Crystal, Space group, Theory, m_e* along b [m₀], Effective mass of electrons at an angle of 15° to the normal of the ab plane [m₀], Electron effective mass at 15° from the a axis [m₀]
Ag3ZnF8, Cm, r2SCAN, 6.4, 10, 39